gas-phase reaction AlH3(NH3) → AlH3 + NH3
functional: a collision-limit estimate on ωB97M(2)//PBE0-D3(BJ)
remark: not checked against measurements
upper limit of log10 k∞ (k∞ in s⁻¹) at 200 °C: 4.4
upper limit of log10 k∞ (k∞ in s⁻¹) at 300 °C: 6.5
upper limit of log10 k∞ (k∞ in s⁻¹) at 400 °C: 8.0

amorphous In-Ga-Zn oxide (In:Ga:Zn = 2:1:3), O atom (bonded to 1 In and 3 Zn; 3.21 Å from the defect) at interstitial H (charge -1; as a hydroxyl; nearest metals Zn at 2.5 Å, Zn at 2.6 Å, In at 2.7 Å, In at 2.9 Å and Zn at 2.9 Å)
functional: LAK on r²SCAN geometries
remark: such values missed their lab check; a learned potential made the glass; it may ionize in a larger cell; metals trap two of the electrons, and in HSE06 such forms are almost never as stable as charge +1
C_Q (e²qQ/h) of ¹⁷O: 2.62 MHz

amorphous In-Zn oxide (In:Zn = 1:1), H atom (neighbours In at 1.84 Å (which has 5 O), Zn at 1.93 Å (4 O); nearest O at 2.42 and 2.53 Å) at interstitial H (charge -1; as H on metal; nearest metals In at 1.8 Å, Zn at 1.9 Å, In at 2.5 Å, In at 2.8 Å and Zn at 2.8 Å)
functional: HSE06 on r²SCAN geometries
remark: such values missed their lab check, which had only other elements; a learned potential made the glass; usually not the lowest form at this charge
nuclear quadrupole coupling constant C_Q of ²H: 0.055 MHz
EFG asymmetry parameter η: 0.10

clean (110) surface of tungsten, reaction [C4H10O3P]H* + Hf(OtBu)4 → [C4H10O3P]Hf(OtBu)3* + tBuOH (Hf(OtBu)4 = tetrakis(tert-butoxo)hafnium) at a full inhibitor layer of butylphosphonic acid (bound by BuPO3H2 → PC4H10O3* + ½ H2; 5.4 per nm²), slab cell with a surface area of 1.48 nm²
functional: rev-vdW-DF2//r²SCAN+rVV10
remark: not checked against measurements; a lower path may exist; from a constrained structure, not a true saddle
transition-state energy relative to the separated reactants: 5.89 eV
activation barrier relative to the adsorbed state: 6.62 eV

the gas-phase dissociative ionization e⁻ + InHI2 → InI2 + H⁺ + 2 e⁻
functional: ωB97M-V//ωB97X-D3(BJ)
remark: not checked against measurements
thermochemical onset at 0 K: 16.18 eV

cubic C (space group #227), magnesium–oxygen defect pair (MgC–OC), charge -2, atom: Mg with 1 O at 1.72 Å and 10 C at 1.85 to 2.58 Å, part of the defect
functional: PBEsol ΔSCF on r²SCAN geometries
remark: such values missed their lab check, which had only other elements; the frozen core may make Mg's shifts 10 to 20% too large
ΔEB(Mg 2p) relative to Mg_C (q = -2): 0.96 eV

gas-phase protolysis Cu(acac)2 + N2H4 → Cu(NH2NH)(acac) + Hacac, Hacac: acetylacetone (enol), acac: acetylacetonate
functional: r²SCAN-D4//ωB97X-D3(BJ)
remark: the same calculation in ωB97M-V missed its lab check on activation energies; the saddle lies below the separated products
ΔH‡ (298 K, doublet path, vs. separated reactants): 35.9 kJ mol⁻¹

excess Li atom in non-crystalline Na₂Si₂O₅, net charge +1, mean of the cells
functional: r2SCAN
remark: not checked against measurements; a learned potential made the glass
overall barrier to travel 10 Å from the most stable position: 1.27 eV

anatase (TiO₂), hydrogen interstitial defect (Hᵢ), in the lowest-energy configuration along its migration path
functional: PBEsol
remark: a rival form or path lies close; not checked against measurements
Ω_rel for q = +1 with EF at the valence-band maximum: 2.8 Å3
ΔV_rel (q = +1, EF = EC): 1.6 Å3

initially bare amorphous InGaZnO₄ slab with 0.9 O/nm² removed and 2 F added in place of each, A = 1.16 nm² per surface cell
functional: r²SCAN+rVV10
remark: one patch of a glass that a learned potential made
mean Bader charge before modification of surface Zn bonded to 1 F of the added atoms: 1.28 e
mean Bader charge of surface Zn bonded to 1 added F, after modification: 1.33 e
initial mean bond distance to back-bonded O neighbours, intact bonds, for surface Zn that takes up 1 added F: 1.905 angstrom
mean interatomic distance along intact Zn–O back bonds in the modified surface, for surface Zn binding 1 added F: 1.944 angstrom

a-In-Ga-O (cation ratio In:Ga = 3:1), Ga atom (neighbours O at 1.81, 1.88 and 1.89 Å; nearest metal Ga at 3.29 Å; 1.84 Å from the defect) with the most spin in its sphere at an O vacancy (charge +1; the missing O was bonded to 2 In and 2 Ga; nearest metals Ga at 1.8 Å, Ga at 2.2 Å, In at 2.5 Å, In at 2.6 Å and In at 3.6 Å)
functional: LAK on r²SCAN geometries
remark: a learned potential made the glass; it may ionize in a larger cell; this form is never the stable one in HSE06
atomic s spin population ρs in the PAW sphere: 0.122 electrons
p contribution to the atom's net spin in its projector augmented-wave (PAW) sphere: 0.109 electrons
spin-up minus spin-down d occupation in the atom's PAW sphere: 0.003 electrons

clean (110) surface of NiAl, C atom (in C6H18N3Si; bonded to 3 H and N; one of 6 alike) of reacted SiH(NMe2)3 (split into C6H18N3Si (on Al and Ni) and H (on Ni)), adsorbate coverage of 1.08 per nm²
functional: r²SCAN ΔSCF on r²SCAN+rVV10 geometries
remark: its lab check passed, but had no case like this; other products may be lower; the hole is probably overscreened in this small cell
C 1s core-electron binding energy (CEBE) from EF on a scale anchored to one measured line: 285.85 eV

Si(111) surface with each topmost Si atom capped by a single OH, etch step (*Si)3Si(OH) + HBr(g) → (*Si)3SiBr + H2O(g) (HBr replacing OH), 1.15 nm² slab model
functional: r²SCAN+rVV10
remark: its k-points omit Γ, so the gap may be too wide
computed gap between the highest occupied and lowest unoccupied levels of the thin slab before reaction, including surface states: 1.30 eV
computed HOMO–LUMO gap of the thin slab after the step (including surface states, any gaseous product removed): 1.31 eV

PtAl2 (space group Fm-3m), interstitial Pt, in an open site, not as a dumbbell, lowest such form found
functional: r2SCAN
defect relaxation volume (96-site supercell): 5.2 Å3
Bader net charge of the platinum interstitial: -1.74 e

amorphous SiBCN with 8% H (modelled as Si28B24N54C8H10), reaction Si-C + NH3 → Si-NH2 + H-C of one molecule with one Si-C bond, lowest found in a search over such bonds
functional: r²SCAN+rVV10
remark: barely checked against measurements; the glass is a bond-switching model; this glass's gap and easiest reactions may be those of defects; probably about 0.2 eV too low, to judge by coupled cluster on molecules; the attacked bond doesn't fully break
E(TS) − E(free molecule) − E(empty glass): -0.46 eV

4H-SiC, phosphorus–vacancy defect pair (PSi–VSi), 4H polytype, charge 0, spin 3/2, on the hexagonal site of Si and the quasi-cubic site of Si, about Cs symmetry, nucleus: Si with 4 C at 1.84 to 1.90 Å, 3.71 Å from the atom with the most spin, mean of 2 alike
functional: HSE06
remark: the isotropic part lacks core polarization
²⁹Si HFC Axx (principal value of smallest magnitude): 9.33 MHz
intermediate-magnitude principal value of the ²⁹Si hyperfine tensor: 9.87 MHz
largest-magnitude principal value of the ²⁹Si hyperfine tensor: 10.2 MHz

Al₂O₃ with an amorphous structure, reaction Al-O + HF → Al-F + H-O of one molecule with one Al-O bond, search over bonds of this kind, lowest result
functional: r²SCAN on r²SCAN+rVV10 geometries
remark: the same calculation in r2SCAN+rVV10 missed its lab check on reaction energies; a learned potential made the glass; the search is unsure in glasses with a metal; the attacked bond doesn't fully break
energy of the product minus that of the free molecule plus the empty glass: -1.38 eV

clean NiSi(010) (Pnma setting, b the shortest axis), surface Ni atom (bonded to H and 4 Si, and to Si of the adsorbate; 0.2 Å above the adsorbate-free surface's top heavy atom) beside intact adsorbed SiH2(NMe2)2, adsorbate coverage of 0.89 per nm²
functional: r²SCAN ΔSCF on r²SCAN+rVV10 geometries
remark: its lab check passed, but had no case like this; the thin slab distorts; the surface is metastable, as it has a lower form; its calibration, in a metal, may not carry over
Ni 2p3/2 core-electron binding energy (CEBE) from EF on a scale anchored to one measured line: 853.71 eV

zinc-blende GaN doped with 12.5% Zn on the cation sublattice and compensated by 4.17% vacancies on the N sublattice, fully relaxed Ga₄₂Zn₆N₄₆ supercell, one special quasi-random structure
functional: r²SCAN+rVV10
mean net Bader charge of Ga: 1.64 e
mean net Bader charge of Zn: 1.04 e
mean net Bader charge of N: -1.63 e

gaseous PH(NHMe)2, name: bis(methylamino)phosphine
functional: ωB97M-V without VV10//ωB97X-D3(BJ)
remark: not checked against measurements
α_iso (static, electronic): 10.5 Å3

aqueous-phase scission of the germanium–silicon bond in Ge(SiH₃)(OH)₂-SiH₃ (a molecular model for SiGe) by the HF₂⁻ ion, with 4 extra explicit water molecules and 1 M etchant, via an associative route other than the lowest route identified
functional: r²SCAN-D4/SMD//B3LYP-D4
remark: this method missed its lab check; ωB97M-V's barriers for Ge and SiGe are far above those from measured etch rates
Δ‡G at 25 °C (greatest increase from the reactants or any preceding local minimum): 130.5 kJ mol⁻¹

MgO, lanthanum at the magnesium position (LaMg)
functional: r2SCAN
remark: this charge state isn't settled
La–O nearest-neighbour bond length for charge 0: 2.31 angstrom
distance of the La atom from the lattice site, charge 0: 0.07 angstrom

isolated H atom on a suspended pristine bilayer of hexagonal SiO₂
functional: r²SCAN+rVV10
zero-point correction to the barrier to pass through the sheet from where it lands: 0.02 eV

a shorted capacitor of tetragonal (P4mm) PbTiO3 (001) between Pt(001) electrodes, 17 cation planes thick, ending in TiO2, at -2% biaxial strain, fcc Pt strained to fit the film, abrupt single-domain model
functional: PBEsol with a finer k-mesh on r²SCAN+rVV10 geometries
remark: the same calculation in HSE06 missed its lab check
electron injection barrier at the electrode from which the polarization points away: 0.98 eV
conduction-band offset from the electrode Fermi level (P toward the interface): 1.17 eV
depth of the valence-band maximum below the electrode Fermi level (P away from the interface): 0.77 eV
hole Schottky barrier height with polarization pointing toward the interface: 0.58 eV